non-crystalline HfO2 with 6.7 surface OH groups per square nanometer, H2O adsorbed on a full inhibitor layer of pivalic acid (bound by tBuCOOH + OH* → C5H9O2* + H2O; 3.3 per nm²), 1.19 nm² of surface per supercell | transition-state theory on optB88-vdW//r2SCAN+rVV10 (remark: r2SCAN+rVV10 missed its lab check on layers' densities and losses; includes a rearrangement of the surface; one patch of a glass that a learned potential made) | Arrhenius activation energy of molecular desorption at 250 °C 0.78 eV | common logarithm of k_des in s⁻¹ for the molecularly adsorbed species leaving intact at 150 °C 7.5 | common logarithm of k_des in s⁻¹ for the molecularly adsorbed species leaving intact at 250 °C 9.3 | common logarithm of k_des in s⁻¹ for the molecularly adsorbed species leaving intact at 350 °C 10.5 | common logarithm of k_des in s⁻¹ for the molecularly adsorbed species leaving intact at 450 °C 11.3